Calculated properties

## HfZrO4 in P-4m2, +0.5% biaxial strain in the (001) plane
SevenNet-0+D3(BJ) (machine-learned potential) results
volume per atom: 11.3 Å³/atom

## InCuCoSb in Pmn2$_{1}$, (001) plane strained biaxially by +2.4%
GGA-PBE results
average DOS within approximately ±0.2 eV of the Fermi level: 0.665 states/eV per atom
E$_{strain}$: 9.414 meV per atom
direction-averaged in-plane stress σ$_{ip}$ (positive for tension): 3.333 GPa

## CdHgI4 in P-4m2
PBE+D3(BJ) results
lowest ω$_{opt}$(Γ) (< 0 if imaginary): 16.73 1/cm
average electronic part of the relative permittivity: 5.349

## Ga$_{2}$Li in P6/mmm
SevenNet-0 (machine-learned potential) results
lowest ω$_{opt}$(Γ) (< 0 if imaginary): 68.55 1/cm

## PdRu in R-3m
GGA-PBEsol results
remark: doubtful: it includes the strain energy of another functional's geometry
energy difference ΔE with respect to the P4/mmm phase: -44.69 meV per atom

## Cu$_{2}$Co$_{3}$ in Immm, ε_[100] = -1.6%, uniaxial
MACE-MPA-0 (machine-learned potential) results
volume per atom: 11.3 Å³/atom

## Ni$_{3}$Cr in R-3m, -3.6% (0001) biaxial strain, out-of-plane dimension fixed
MEAM (force field) results
E$_{strain}$: 46.27 meV per atom
direction-averaged in-plane stress σ$_{ip}$ (positive for tension): -20.59 GPa

## AlYN$_{2}$ in Cm, ordering with Pm symmetry, 50% of pairs unlike
PET-OMAD-S (machine-learned potential) results
ΔE relative to the R3m configuration: -0.732 meV per atom

## Hf2TiS3Se3 in P3m1
PBE+D3(BJ) results
volume per atom: 21.7 Å³/atom

## WTiO$_{5}$ in I4mm, pressure: 9 GPa
r2SCAN+SOC results
volume per atom: 16.2 Å³/atom

## ZrHfSe$_{2}$Te$_{2}$ in P2/m
rVV10 results
volume per atom: 28.9 Å³/atom

## Sb₄S₂TeSeI₄ in Pm, +1.2% [010]/[100] shear strain
PBE+D3(BJ) results
directionally averaged hole effective mass (harmonic mean): 1.559 m_e
E$_{strain}$: 0.087 meV per atom
shear stress: 0.079 GPa